Simulation summary

formula  symmetry  system  method  remark  formation energy per atom [eV per atom]
GaHgIr$_2$  Fm-3m  -  LDA  -  0.16
GaCd$_2$AgO$_4$  Ama2  -  MACE-MPA-0 (machine-learned potential)  -  -1.19
TlNi$_3$Y$_2$Ge$_4$  P-4m2  -  vdW-DF-cx  doubtful: it includes the strain energy of another functional's geometry  -0.49
SbSeBr  P3m1  P3m1-type order, 12% pairs of dissimilar atoms  HSE06+D3(BJ)  doubtful: it includes the strain energy of another functional's geometry  -0.32
stannite ZnCu$_2$GeTe$_4$  -  -  LDA  doubtful: it includes the strain energy of another functional's geometry  -0.13
La2Se2HF  P-6m2  -  RPA@r²SCAN  -  -2.43
Al$_5$NbTi$_6$  P2/m  -  r2SCAN  -  -0.38
ZrMnY$_2$S$_6$  R3  -  PET-OMat-S (machine-learned potential)  -  -1.60
PtZnO$_3$  Cmmm  -  r²SCAN-L  doubtful: it includes the strain energy of another functional's geometry  -0.94
Ag$_3$Cd  P6$_3$/mmc  -  PBEsol  -  -0.05
Cu$_3$Pt$_2$Co  Pmmm  -  WC  doubtful: it includes the strain energy of another functional's geometry  -0.06
Ag$_2$BaSiSe$_2$Te$_2$  Fmm2  -  WC  doubtful: it includes the strain energy of another functional's geometry  -0.60